Simulation summary

r2SCAN gives Sb on Si's site in Pd2Si in P-62m (the lowest of the inequivalent sites) (remark: not checked against measurements) a defect formation energy of dissolved Sb, chemical potentials fixed by bulk Sb and bulk Si of 0.75 eV.

DD-PBE0 on r²SCAN geometries gives Co interstitial in a-MgSiO3 (-1 charge state, Fermi level at the middle of the gap, averaged over supercells using the most stable site in each) (remark: not checked against measurements; a learned potential made the glass; the glass settled further in some cells) a solution energy relative to a free Co atom of 1.32 eV.

r²SCAN+rVV10 predicts that one He atom in SnO2 in the amorphous state (site of lowest insertion energy in one supercell, nearest atom of the unperturbed glass 2.7 Å from its center, tightest contact He–O 2.71 Å) (remark: not checked against measurements; a learned potential made the glass) has a ΔE_sol (free gas → dissolved state, negative if exothermic) of -0.02 eV and a zero-point correction to the dissolution energy of 0.02 eV.

RPBE on r²SCAN geometries gives Sn on Hf's site in HfC in Fm-3m (remark: not checked against measurements) a defect formation energy of dissolved Sn, chemical potentials fixed by bulk Sn and bulk Hf of 5.89 eV.

r²SCAN+rVV10 on r²SCAN geometries gives an extra Ti atom in organosilicate glass (SiCOH) with CH2 as a quarter of its bridges (+3 charge state, Fermi level at the middle of the gap, averaged over supercells using the most stable site in each) (remark: not checked against measurements; the glass is a bond-switching model) a heat of solution relative to bulk Ti of 5.60 eV and a solution energy relative to a free Ti atom of 0.72 eV.

PBEsol on r²SCAN geometries predicts that an extra K atom in amorphous Ti38B25N37 (relaxed from the largest voids, mean over sites) (remark: not checked against measurements; a learned potential made the glass) has a heat of solution relative to bulk K of 1.82 eV.

PBEsol on r²SCAN geometries predicts that Ga interstitial in a-Zr41Si11N48 (relaxed from the largest voids, site-averaged) (remark: not checked against measurements; a learned potential made the glass; the glass settled further at some sites) has a heat of solution relative to bulk Ga of 0.42 eV.

PBEsol on r²SCAN geometries gives Hf on W's site in WC in P-6m2 (remark: not checked against measurements; may not be converged with the cell's size) a defect formation energy of dissolved Hf, chemical potentials fixed by bulk Hf and bulk W of 0.80 eV.

RPBE on r²SCAN geometries predicts that an extra Mg atom in amorphous MoN (relaxed from the largest voids, mean over sites) (remark: not checked against measurements; a learned potential made the glass; the glass settled further at some sites) has a heat of solution relative to bulk Mg of -0.55 eV.

RPBE on r²SCAN geometries predicts that Bi on Rh's site in Rh in Fm-3m (remark: not checked against measurements) has a heat of solution of Bi from bulk bismuth of 0.90 eV.

PBEsol on r²SCAN geometries predicts that a Ti dopant on an Al site in AlTa2C in P63/mmc (remark: not checked against measurements) has a defect formation energy of dissolved Ti, chemical potentials fixed by bulk Ti and bulk Al of 0.54 eV.

r2SCAN predicts that a Zr dopant on a Nb site in NbB2 in P6/mmm (remark: not checked against measurements; the ideal crystal is unstable in this method) has a defect formation energy of dissolved Zr, chemical potentials fixed by bulk Zr and bulk Nb of -0.88 eV.

rev-vdW-DF2 on r²SCAN+rVV10 geometries gives one Ar atom in MgSiO3 in the amorphous state (site of lowest insertion energy in one supercell, nearest atom of the unperturbed glass 2.27 Å from its center, tightest contact Ar–O 2.66 Å) (remark: not checked against measurements; a learned potential made the glass) a ΔE_sol (free gas → dissolved state, negative if exothermic) of 0.87 eV.

PBEsol on r²SCAN geometries gives Pd interstitial in a-Ti47N33O20 (relaxed from the largest voids, site-averaged) (remark: not checked against measurements; a learned potential made the glass) a heat of solution relative to bulk Pd of 1.11 eV.

PBEsol on rescaled r²SCAN geometries predicts that O bound to the Si vacancy in NiSi2 in Fm-3m (O neighboring 1 Si and 2 Ni, vacancy creation included, reference states: O2(g) for added O, elemental silicon for removed Si) (remark: not checked against measurements) has an E_sol (no ZPE) of -0.58 eV and a dissolution energy with r2SCAN zero-point correction of -0.55 eV.

PBEsol on r²SCAN geometries gives Mo interstitial in a-Al3O3N (in the 0 charge state, mean over the most stable site of each cell) (remark: not checked against measurements; a learned potential made the glass) a heat of solution relative to bulk Mo of 4.70 eV and a solution energy relative to a free Mo atom of -2.41 eV.

PBEsol on r²SCAN geometries predicts that an Os dopant on a Si site in RuSi in Pm-3m (remark: not checked against measurements; may not be converged with the cell's size) has a defect formation energy of dissolved Os, chemical potentials fixed by bulk Os and bulk Si of 4.26 eV.

optB86b-vdW on r²SCAN geometries gives Na on Ta's site in Ta2C in P-3m1 (remark: not checked against measurements) a defect formation energy of dissolved Na, chemical potentials fixed by bulk Na and bulk Ta of 4.60 eV.

RPBE on r²SCAN geometries gives a Cr dopant on a Ta site in TaTiN2 in I41/amd (alloy with an ordered atomic arrangement) (remark: not checked against measurements) a defect formation energy of dissolved Cr, chemical potentials fixed by bulk Cr and bulk Ta of 1.13 eV.

r²SCAN+rVV10 on rescaled r²SCAN geometries gives the bound vacancy–fluorine pair in Au in Fm-3m (F adjacent to 12 Au, relative to the vacancy-free host and F2 gas) (remark: not checked against measurements; it has a very soft mode at the vacancy, so its vibrations are rough) a dissolution energy with r2SCAN zero-point correction of -1.15 eV.

r²SCAN+rVV10 on r²SCAN geometries gives an extra Ag atom in amorphous sp²-bonded BN (charge -1, Fermi level at mid-gap, mean over cells' lowest sites) (remark: not checked against measurements; the glass is a bond-switching model; the guest binds to a flaw of the glass in some cells; the glass settled further in some cells; charge or spin leaves the guest in some cells) a heat of solution relative to bulk Ag of 2.07 eV and a solution energy relative to a free Ag atom of -1.10 eV.

PBEsol on r²SCAN geometries gives an Au dopant on a C site in AlV2C in P63/mmc (remark: not checked against measurements) a defect formation energy of dissolved Au, carbon chemical potential from diamond, Au from its bulk of 7.17 eV.

PBEsol on r²SCAN geometries predicts that a Bi dopant on a Si site in Mo3Si in Pm-3n (remark: not checked against measurements) has a defect formation energy of dissolved Bi, chemical potentials fixed by bulk Bi and bulk Si of 3.75 eV.

r²SCAN+rVV10 on rescaled r²SCAN geometries gives Ar bound to the Si vacancy in IrSi in Pnma (Ar coordinated by 6 Ir and 2 Si, vacancy formation energy included, Ar referenced to Ar gas and removed Si to elemental Si) (remark: not checked against measurements) an E_sol (no ZPE) of 8.23 eV and a dissolution energy with r2SCAN zero-point correction of 8.26 eV.

RPBE on rescaled r²SCAN geometries predicts that S in an interstitial position in Ni3Si in Pm-3m (most favorable position, S surrounded by 6 Ni and 2 Si atoms, supplied by H2S decomposition with H2 evolution) (remark: not checked against measurements; the small cell strains the interstitial, raising its energy) has an E_sol (no ZPE) of 4.06 eV and a dissolution energy with r2SCAN zero-point correction of 4.00 eV.

r2SCAN gives an extra Ni atom in densified amorphous SiO2 (+2 charge state, Fermi level at the middle of the gap, averaged over supercells using the most stable site in each) (remark: not checked against measurements; the glass is a bond-switching model) a heat of solution relative to bulk Ni of 3.62 eV and a solution energy relative to a free Ni atom of -0.98 eV.

optB86b-vdW on r²SCAN geometries gives a Cu dopant on an Al site in AlSc in Pm-3m (remark: not checked against measurements) a defect formation energy of dissolved Cu, chemical potentials fixed by bulk Cu and bulk Al of 0.37 eV.

HSE06 on r²SCAN geometries predicts that an interstitial Ge atom in Si-rich hydrogenated amorphous silicon nitride (a-SiN:H) containing 13 at.% H (+4 charge state, Fermi level at the middle of the gap, averaged over supercells using the most stable site in each) (remark: not checked against measurements; the glass is a bond-switching model) has a solution energy relative to a free Ge atom of 3.48 eV.

RPBE on r²SCAN geometries gives a Bi dopant on an Al site in Al3Nb in I4/mmm (lowest-energy inequivalent site) (remark: not checked against measurements) a defect formation energy of dissolved Bi, chemical potentials fixed by bulk Bi and bulk Al of 2.46 eV.

RPBE on r²SCAN geometries predicts that Sb interstitial in a-Ni50Zr50 (relaxed from the largest voids, site-averaged) (remark: not checked against measurements; a learned potential made the glass) has a heat of solution relative to bulk Sb of -0.43 eV and a solution energy at the transition state of the lowest-barrier hop (bulk Sb reference) of 0.51 eV.

PBE0-D3(BJ) on r²SCAN+rVV10 geometries gives one triplet O2 molecule in amorphous SiOₓ with x = 1.75 (modelled as Si40O70) (at one cell's lowest site, centred 3.19 Å from the nearest atom of the undisturbed glass, closest contact O to O 3.10 Å) (remark: not checked against measurements; the glass is a bond-switching model; the search can miss sites where the gas takes an electron or reacts) a ΔE_sol (free gas → dissolved state, negative if exothermic) of -0.25 eV.

r2SCAN gives a Cd dopant on a Ru site in AlRu in Pm-3m (rich limits from the elemental reference phases or the onset of spontaneous vacancy formation, neglecting secondary compound phases) (remark: not checked against measurements) a defect formation energy of dissolved Cd, Ru-rich chemical potentials, bulk Cd reference of 0.97 eV and a defect formation energy of dissolved Cd, Al-rich chemical potentials, bulk Cd reference of -0.45 eV.